DFT results

At the DFT-r2SCAN level, the (0001) surface of Ca3AuAl3Si2 (P-62m) (ending in Ca3Au over Al3Si2) shows a work function φ of 3.35 eV.
According to DFT-r2SCAN, a (111)-oriented L21 Cu2InMn surface (terminated by half a plane of In, with Cu beneath) has a Δz of surface In (positive away from the slab center) of -0.12 Å.
At the DFT-r2SCAN level, a (100)-oriented N11Si6Y3 surface (#100) (N-terminated, with Si beneath) shows a Δz of surface N (positive away from the slab center) of -0.02 Å.
At the r²SCAN+U level, a (010)-oriented mullite-type Bi2Fe2Ga2O9 surface (Bi-terminated, with 2 O and Ga beneath) shows a Δz of surface Bi (positive away from the slab center) of -0.12 Å.
According to r²SCAN+rVV10 with HSE06 band edges, O on N's site in C10H10N2S6Zn (C2/c) (in equilibrium with the phases into which the crystal would decompose) has a formation energy (E_F = E_g/2) of 1.93 eV.
According to DFT-HSE06, the H_i-As_Ge associate in germanium-I has an E_b (E_F at the VBM, positive means attraction) of 0.01 eV, an E_b (E_F at midgap, positive means attraction) of 0.76 eV, an E_b (E_F at the CBM, positive means attraction) of 0.90 eV and an E_b (neutral pair from neutral constituents, positive means attraction) of 1.42 eV.
At the DFT-r2SCAN level, a (210)-oriented antiperovskite Ca3OSn surface (#221) (Ca2O-terminated, with CaSn beneath, from the bulk band edges) shows an EA of 2.29 eV.
At the r²SCAN on a learned potential's paths level, calcium vacancy diffusion in CaNbO4 (#2) (ion charge: 2, path: the easiest that leads in all three directions) shows a migration energy for three-dimensional diffusion of 2.12 eV.
At the DFT-r2SCAN level, the (10-1) surface of GdBiO4 (P21/c) (ending in half a plane of O over 2 O, half a plane of O and Bi, from the bulk band edges) shows an EA of 5.75 eV.
According to r²SCAN+rVV10 with HSE06 band edges, the point defect N_i in 2H-tungsten disulphide has a charge-state transition level (-1/0) referenced to the VBM of 0.67 eV and a charge-state transition level (-1/0) under the CBM of 0.91 eV.
According to r²SCAN with HSE06 band edges, the point defect Co_i in BCoO3 (#167) (remark: further charges may be stable) has a charge-state transition level (+2/+3) referenced to the VBM of 0.56 eV, a charge-state transition level (+2/+3) under the CBM of 2.71 eV, a charge-state transition level (+1/+2) referenced to the VBM of 1.78 eV, a charge-state transition level (+1/+2) under the CBM of 1.49 eV, a charge-state transition level (0/+1) referenced to the VBM of 1.86 eV and a charge-state transition level (0/+1) under the CBM of 1.41 eV.
According to r²SCAN+U+rVV10, the (21-30) surface of RbNiBr3 (P63/mmc) (ending in half a plane of Br over Br (out of RbBr), Rb (out of RbBr), half a plane of Br, 2 Ni, 2 Br, RbBr, RbBr, 2 Br and 2 Ni) has an occupied surface-state energy relative to the VBM of 0.49 eV, an energy of the lowest unoccupied surface state below the CBM of 0.11 eV and an isotropic surface stress f (tensile positive) of -0.1 N/m.
At the DFT-r2SCAN level, a (110)-oriented Nb6PdRu surface (#200) (RuPd-terminated, with 2 Nb beneath) shows a work function φ of 4.29 eV.
According to DFT-r2SCAN, a random mixed crystal of Rh0.25Mn0.75Sn2 (#140) has an enthalpy of mixing of 5.7 meV atom⁻¹, a regular solution parameter Ω of 0.092 eV per shared site, a crystal density of 8.13 g cm⁻³ and a relative volume deviation from Vegard's law of 0.0 %.
At the r²SCAN+U+rVV10 level, CoCu2F8 (#2) shows a mean atomic volume of 11.7 Å³/atom.
At the DFT-HSE06 level, the Ta_Hf-Al_Hf associate in ferroelectric orthorhombic hafnium dioxide (remark: some electrons of Al_Hf–Ta_Hf(-4) may be the host's own; Al_Hf–Ta_Hf(-4) may not be converged; some electrons of Al_Hf–Ta_Hf(-5) may be the host's own; Al_Hf–Ta_Hf(-5) may not be converged) shows a charge-state transition level (-5/-4) referenced to the VBM of 5.66 eV and a charge-state transition level (-5/-4) under the CBM of 0.42 eV.
According to DFT-r2SCAN, a (301)-oriented Ba3IrO7 surface (#127) (terminated by 2 O, with Ba beneath) has a surface formation energy of 0.55 J/m².
At the r²SCAN+rVV10 level, a (110)-oriented C4H6AgN3 surface (#122) (H-terminated, with H, half a plane of C, H, N, C, H, CN, half a plane of C, NH, AgH and H beneath) shows an isotropic surface stress f (tensile positive) of 0.1 N/m.
At the DFT-r2SCAN level, a (01-12)-oriented Al2Ca3Pt7 surface (#166) (Pt2Al-terminated, with Ca beneath) shows a work function φ of 3.96 eV.
At the r²SCAN+rVV10 level, F6Ga2Np (#164) shows a nearest-neighbour bond length d(Ga–F) of 2.10 Å and a nearest-neighbour bond length d(Np–F) of 2.17 Å.
At the PBE0 level, the H_i-Li_Zn associate in wurtzite zinc(II) oxide (#186) (remark: Li_Zn probably holds its hole too weakly here) shows an E_b (Li_Zn′ + H_i^{•} → (Li_Zn-H_i)^{×}, positive means attraction) of 1.16 eV.
According to DFT-HSE06, a (110)-oriented CdCl5Cs3 surface (#140) (Cs2Cl2-terminated, with CsCl2 beneath, from the bulk band edges) has a valence band maximum below the vacuum level of 6.86 eV.
At the r²SCAN with HSE06 band edges level, Ni on Li's site in Li3SbO4 (P2/c) (site 2e at 0 0.65 0.25) (remark: further charges may be stable) shows a charge-state transition level (+2/+3) referenced to the VBM of 0.40 eV, a charge-state transition level (+2/+3) under the CBM of 4.75 eV, a charge-state transition level (+1/+2) referenced to the VBM of 1.32 eV, a charge-state transition level (+1/+2) under the CBM of 3.83 eV, a charge-state transition level (0/+1) referenced to the VBM of 4.88 eV and a charge-state transition level (0/+1) under the CBM of 0.26 eV.
At the PBE0 level, the H_i-Ga_Al associate in alpha-aluminium oxide (remark: some electrons of Ga_Al–H_i(-2) may be the host's own; Ga_Al–H_i(-3) has rearranged away from the named sites; some electrons of Ga_Al–H_i(-3) may be the host's own) shows a charge-state transition level (-3/-2) referenced to the VBM of 8.33 eV.